DFT results

DFT-r2SCAN predicts that AlB₂AsPSb (Cm, No. 8) (remark: doubtful) has a CBM effective mass of 0.39 m0. DFT-r2SCAN predicts that CrB (Cmcm, No. 63) has a calculated Eg of 0.00 eV. In the lab, CrB (Cmcm) shows a band gap of 0 eV (orthorhombic, Bf type, metallic, no gap). DFT-PBEsol predicts that NbRhPtCu (I-4m2, No. 119) has a bulk modulus B of 251 GPa. DFT-r2SCAN predicts that Hf₃VS₄Se₄ (Pm, No. 6) (remark: doubtful: the cells may be in different spin or electronic states, so their differences needn't come from the stated change) has a maximum spin magnetic moment on a single atom of 1.412 μB. DFT-r2SCAN predicts that a Sn atom occupying an In lattice site (Sn_In) in SrNi₄In₂ (I4/mcm, No. 140) (on 1 of 8 sublattice sites) has a DOS within ~0.4 eV of EF of 0.874 states/eV per atom. DFT-r2SCAN gives a Ni atom occupying a Cu lattice site (Ni_Cu) in Cu₂CrGaO₄ (C2/m, No. 12) (on 1 of 8 sublattice sites) an a of 5.103 angstrom, a length of lattice vector b of 2.970 angstrom, a c-axis lattice parameter of 11.43 angstrom, an average distance from the dopant site to its 2 nearest neighbors of 1.855 angstrom and a change in average atomic volume of -0.270 %. r2SCAN+SOC gives a P atom occupying a S lattice site (P_S) (site 4 of 4) in CdZn₅S₄Te₂ (P3m1, No. 156) (on 1 of 16 sublattice sites) (remark: doubtful: it includes the strain energy of another functional's geometry) a ΔE_sub of 2.14 eV. DFT-r2SCAN predicts that Sr₆AgCu (P-31c, No. 163) has an a of 7.646 angstrom and a c-axis lattice parameter of 14.55 angstrom. PET-OMAD-S (machine-learned potential) predicts that the Ta₂Mo (100) surface (C2/m, No. 12) (12.0 Å thick film) has a surface formation energy of 3.08 J/m^2. DFT-HSE06 predicts that the (010) surface of TlI3 (Pnma) (15.5 Å film) has a conduction band minimum below the vacuum level of 4.11 eV. DFT-HSE06 predicts that Ta₂Ru₃Rh₃ (Pm, No. 6) has a formation energy per atom of -0.54 eV/atom. MS0 predicts that a thin (100)-oriented layer of CuAsSe₂ (roughly 8 angstroms thick, using the ordered phase's crystallographic axes, outermost arsenic atoms replaced by phosphorus) has a conduction band minimum below the vacuum level of 4.69 eV. SevenNet-0 (machine-learned potential) predicts that the V₄CrMn₃ (110) surface (P4/mmm, No. 123) (8.0 Å thick film) has a surface formation energy of 2.87 J/m^2. DFT-HSE06 predicts that the TiVMo₂N₄ (11-20) surface (P3m1, No. 156) (4.2 Å thick film) has an E_vac − EF of 3.73 eV. DFT-PBEsol predicts that the (10-10) surface of Hf2AlB6 (P6/mmm) (4.6 Å film) has an E_vac − EF of 4.33 eV. TM predicts that the ZrMoO₄ (110) surface (I4₁/amd, No. 141) (5.3 Å thick film) (remark: doubtful: it includes the strain energy of another functional's geometry) has a surface formation energy of 1.87 J/m^2. mBEEF predicts that V7Pd (Im-3m) has a calculated Eg of 0.00 eV. DFT-r2SCAN gives a Nb atom occupying an Ag lattice site (Nb_Ag) in Ag₂CdSiS₄ (Pmn2₁, No. 31) (on 1 of 8 sublattice sites) a M_tot per cell of 3.926 μB and a maximum spin magnetic moment on a single atom of 2.011 μB. r2SCANh predicts that SrAl₄O₇ (C2/c, No. 15) has a calculated largest spacing between adjacent energy levels near the Fermi level of 5.325 eV and a calculated energy gap between occupied and unoccupied states of 5.325 eV. Experiment gives SrAl4O7 (C2/c) an optical gap of 5.11 eV (powder, doped with 15% Dy3+, combustion synthesis, UV absorption). MACE-MPA-0 (machine-learned potential) predicts that a neutral H interstitial in Ti3IrO (I4/mcm) (30-atom cell, from the pure elements) has an E_f of -0.30 eV. DFT-PBEsol gives an Ag atom occupying a Cu lattice site (Ag_Cu) (site 2 of 2) in Co₇Cu₃ (P-6m2, No. 187) (16.7% Ag substitution) a DOS within ~0.4 eV of EF of 0.989 states/eV per atom, a spin polarization near EF of -56.42 %, a M_tot per cell of 22.08 μB and a maximum spin magnetic moment on a single atom of 1.646 μB. DFT-HSE06 gives the ScNb₂B₆ (10-10) surface (P6/mmm, No. 191) (13.9 Å thick film) an E_vac − EF of 5.02 eV. DFT-r2SCAN predicts that a Zn atom occupying a Pd lattice site (Zn_Pd) in Sc₂Pd₂Ag (P4/mbm, No. 127) (on 1 of 12 sublattice sites) has a DOS within ~0.4 eV of EF of 0.654 states/eV per atom. DFT-HSE06 gives F substituting for O (site 4 of 4) in HfSn3O8 (P2) (1 in 16) a ΔE_sub of 1.06 eV.